DFT results

Task: estimate the DFT (r2SCAN) result for interstitial H in amorphous In-Ga-Sn-Zn oxide (In:Ga:Sn:Zn = 2:1:1:2) (charge -1, with H bonded to Zn at 1.70 Å, In at 1.84 Å, and 2.51 Å from the nearest O) (remark: a learned potential made the glass; this method's wavenumbers just missed their lab check).
Answer: frequency of the highest harmonic H mode 1733 cm-1 and Bader net charge on hydrogen -0.43 e

Task: estimate the DFT (r2SCAN) result for an O vacancy holding one H in amorphous In-Nb oxide (In:Nb = 5:1) (charge +1, with H bonded to In at 1.73 Å, In at 2.36 Å, and 2.60 Å from the nearest O) (remark: a learned potential made the glass; this method's wavenumbers just missed their lab check).
Answer: frequency of the highest harmonic H mode 1708 cm-1 and Bader net charge on hydrogen -0.36 e

Q: What does DFT (r2SCAN) give for H_i in a-Al-Sn-Zn-O (Al:Sn:Zn = 1:2:4) (q = -1, H–Zn = 1.69 and 1.75 Å, nearest O at 2.49 Å from H) (remark: a learned potential made the glass; this method's wavenumbers just missed their lab check)?
A: The frequency of the highest harmonic H mode is 1500 cm-1 and the Bader net charge on hydrogen is -0.44 e.

Q: What does DFT (r2SCAN) give for an O vacancy capturing one H in amorphous In-Al-O (In:Al = 2:1) (-1 charge state, H coordinated to one Al (1.98 Å) and two In (2.12, 2.15 Å), nearest O 2.46 Å from H) (remark: a learned potential made the glass; this method's wavenumbers just missed their lab check)?
A: The frequency of the highest harmonic H mode is 1115 cm-1 and the Bader net charge on hydrogen is -0.63 e.